First-principles data

* Cr$_{16}$AuBi$_4$Ag$_3$O$_{56}$ in I4: DFT (r2SCAN) calculated energy gap 0.9 eV
* YLuO$_3$ in P6$_3$/mmc: DFT (r2SCAN) calculated energy gap 3.7 eV
* SnPd$_6$Th in Fm$\bar{3}$m: DFT (r2SCAN) calculated energy gap 0.0 eV
* NaAu in P213: hybrid DFT (HSE06) calculated energy gap 0.0 eV